Calculated properties

According to r²SCAN, 1T-NbTe2 (P-3m1) has a crystallographic density Dx of 6.73 g/cm³, a formation energy ΔEcp relative to the most competing phases of 35 meV/atom, a cohesive energy per atom of 4.17 eV/atom and a density of states at the Fermi level of 0.52 per eV per atom. Measurements on NbTe2 (C2/m) find a density of 7.62 g/cm³.
At the r²SCAN+rVV10 level, ordered Hg₀.₅Cd₀.₅S (R-3m, #166) shows a formation enthalpy of -0.41 eV/atom.
According to r²SCAN+rVV10, ScRu2Sb (Fm-3m) has a formation enthalpy of -0.67 eV/atom.
At the r²SCAN level, NaGeSbO₅ (C2/c, #15) shows a crystallographic density Dx of 5.00 g/cm³, a formation energy ΔEcp relative to the most competing phases of -18 meV/atom and a cohesive energy per atom of 4.53 eV/atom.
At the GGA-PBEsol level, Mg₃GaN (Pm-3m, #221) shows a formation enthalpy of -0.41 eV/atom.
According to r²SCAN, ordered RbGa₀.₅Al₀.₅F₃ (Fm-3m, #225) has a total magnetic moment per atom of 0.00 μB/atom.
At the r²SCAN+rVV10 level, Hf₃Te₂ (I4/mmm, #139) shows a volume of 24.8 Å³ per atom.
According to isotropic Eliashberg theory in PBEsol, Nb₂AuC (P6₃/mmc, #194) has an isotropic Eliashberg Tc of 0.3 K.